Crystal  Symmetry  System  Theory  Remark  eQV_zz/h (⁶⁷Zn) [MHz]  Integrated spin magnetization in the atom's Voronoi volume [electrons]
ZnO  -  nitrogen–copper defect pair (N_O–Cu_Zn), charge +2, spin 1, about Cs symmetry, nucleus: Zn with 4 O at 1.92 to 2.11 Å, 2.72 Å from the atom with the most spin, mean of 2 alike  DD-PBE0 on HSE06 geometries  -  32.2  0.010
InGaZnO₄  No. 10  zinc–nitrogen defect pair (Zn_Ga–N_O), Ga and Zn ordered in rows, charge +1, spin 1/2, on the O site with 2 Ga and 2 Zn at a mean 1.99 Å, about Cs symmetry, nucleus: Zn with 4 O at 1.91 to 2.01 Å, part of the defect, 3.16 Å from the atom with the most spin  DD-PBE0 on HSE06 geometries  this charge is never the stable one  10.3  0.000